Computed values

Formula; Symmetry; Case; Functional; Remark; Result
Ni-Al compound NiAl6; R-3; (11-20) face, 11.0 Å thick layer; HSE06; -; calculated Eg 0.0 eV
Ti2NiAl3; -; (10-10) film, about 9 Å thick (on the ordered crystal's own axes), with Cu for the outermost Al; HSE12; -; "electronic density of states near the Fermi level (within about 0.2 eV) 0.260 states/eV per atom; spin polarization P close to the Fermi level 14.45 %; largest single-site spin moment (m_max) 1.436 μB"
TiSiC2(11-20) surface; R3m; 7.9 Å thick layer; HSE06; doubtful: the cells may differ in a second way, such as a distortion that only some of them made, so their differences needn't come from the stated change; calculated lowest direct bandgap 0.732 eV
rubidium copper carbide (RbCuC2); P42/mmc; substitutional K impurity at the Rb site, 1/8 substitution; r2SCAN+D4; -; substitutional energy 0.0 eV